the aqueous cleavage of the In-O bond of In(OH)2(H2O)-OIn(OH)2(H2O) (a cluster model of In2O3) by acid hydrolysis with H3O⁺, 3 further explicit waters, etchant at 1 mol/L, hydrolysis
functional: B3LYP-D4/C-PCM
remark: this method missed its lab check; the metal has fewer neighbors than in many solids, so may react far more easily than its film; the metal may hold too few waters; ωB97M-V's barriers on metals are below measured ones; forms with a further bridge, which can be much lower, were left out
increase in Gibbs energy at 25 °C across the pair of points setting the barrier in ωB97M-V: 49.1 kJ mol⁻¹

AlSc (Pm-3m, no. 221), free-standing (110) slab, 0.95 nm thick,, number of atomic layers N = 4
functional: r2SCAN
remark: this method missed its lab check on elements' work functions
WF: 3.46 eV

amorphous In-Ga oxide (In:Ga = 2:1), Ga atom (bonded to 5 O at 1.87 to 2.04 Å), defect-free, quenched sample 5
functional: LAK on r2SCAN geometries
remark: such values missed their lab check; a learned potential made the glass
⁷¹Ga C_Q: 16.3 MHz

gas-phase addition Mo((CH3)3CN)2Cl2 + H2O → Mo((CH3)3CNH)((CH3)3CN)(OH)Cl2
functional: ωB97M-V//ωB97X-D3(BJ)
remark: not checked against measurements
enthalpy change from reactants to products at 298 K: -44.7 kJ mol⁻¹
Gibbs free energy of the products relative to the reactants at 100 °C and 1 bar: 13.0 kJ mol⁻¹
Gibbs free energy of the products relative to the reactants at 200 °C and 1 bar: 28.3 kJ mol⁻¹
Gibbs free energy of the products relative to the reactants at 300 °C and 1 bar: 43.4 kJ mol⁻¹
Gibbs free energy of the products relative to the reactants at 400 °C and 1 bar: 58.2 kJ mol⁻¹

AlOs (Pm-3m, no. 221), scandium replacing aluminum, chemical potentials bounded by the elemental phases or spontaneous vacancy formation, competing compounds not considered
functional: RPBE on r2SCAN geometries
remark: not checked against measurements
dissolution energy of Sc from bulk Sc (Os-rich): -0.51 eV
dissolution energy of Sc from bulk Sc (Al-rich): 0.22 eV

V at the Cu(111)/TiN(111) coincidence interface with N-terminated TiN, A = 0.66 nm² per solute, coincidence lattice of 4:3 surface meshes, azimuthal rotation 30°, TiN strained by -2.4% and -2.4%
functional: r2SCAN
remark: not checked against measurements; an idealized interface, with no sites tried inside the TiN; the two sides sheared, so it depends on the coverage
energy change on moving the solute from a substitutional site in bulk Cu to the most stable segregation site: -2.06 eV

c-[CCHCHCHCH]* + O* → c-[CCCHCHCH]* + OH* on Rh(100)
functional: optB88-vdW//rev-vdW-DF2
remark: not checked against measurements
reaction energy at infinite separation of the adsorbed species: 0.08 eV

a-InGaZnO4 (low density, 5.53 g/cc), Ga atom (bonded to 4 O; 3.80 Å from the defect) at interstitial H (charge +1; as a hydroxyl; nearest metals In at 2.7 Å, In at 2.8 Å, In at 3.0 Å, Ga at 3.2 Å and Ga at 3.3 Å)
functional: LAK on r2SCAN geometries
remark: such values missed their lab check; a learned potential made the glass; includes a lasting rearrangement of the glass
⁷¹Ga C_Q: 14.5 MHz

amorphous InGaZnO_x (In/Ga/Zn molar ratio 3/1/1), In atom (bonded to 5 O; 3.58 Å from the defect) at interstitial H (charge -1; as a hydroxyl; nearest metals In at 2.6 Å, Zn at 2.8 Å, In at 2.8 Å, In at 2.9 Å and In at 3.0 Å)
functional: r2SCAN
remark: not checked against measurements; a learned potential made the glass; it may ionize in a larger cell; metals trap two of the electrons, and in HSE06 such forms are almost never as stable as charge +1; includes a lasting rearrangement of the glass; without the cell's charged background, about 0.2 eV higher per unit of positive charge; with the core hole its sign may differ
initial-state ΔBE(In 1s) vs. the In mean in the defect-free film: -0.36 eV
initial-state In 1s core-level binding energy shift relative to the same atom in the defect-free structure: -0.32 eV

MnCl2 (10-14), reaction Mn(C2H5)2* → Mn vacancy + Mn(C2H5)2(g) at a top Mn atom (originally bonded to 5 Cl), simulation cell with a 1.58 nm² cross-section parallel to the surface
functional: HSE06-D3(BJ)//r2SCAN+rVV10
remark: not checked against measurements; a state may be metastable
energy cost of releasing the etch product from the surface into the gas phase: 2.24 eV

amorphous InGaZnO_x (In/Ga/Zn molar ratio 2/3/1), O atom (bonded to 1 In and 2 Ga; 2.80 Å from the defect) at an O vacancy with one H 2.6 Å away (charge -1; as H on metal; the missing O was bonded to 3 In; the metals nearest to the vacant site are In at 1.5 Å, In at 2.0 Å, In at 2.3 Å, Ga at 3.1 Å and Zn at 3.2 Å)
functional: r2SCAN
remark: such values missed their lab check; a learned potential made the glass; metals trap two of the electrons, and in HSE06 such forms are almost never as stable as charge +1; the sign means little, as η is near 1
¹⁷O quadrupolar coupling constant C_Q: -4.46 MHz
quadrupolar asymmetry parameter ηQ: 0.97

alpha-Al2O3, nitrogen–copper complex (N(O)–Cu(i)), charge +2, spin 1, about C1 symmetry, nucleus: N with 4 Al at 1.90 to 2.03 Å and 1 Cu at 1.94 Å, part of the defect, 1.94 Å from the atom with the most spin
functional: HSE06
smallest-magnitude principal value of the ¹⁴N hyperfine tensor: -5.68 MHz
principal component of A(¹⁴N) with the second-largest magnitude: -5.76 MHz
¹⁴N hyperfine A-tensor eigenvalue with the largest absolute value: 29.1 MHz
core spin-polarisation contribution to the ¹⁴N Fermi contact term: -11.0 MHz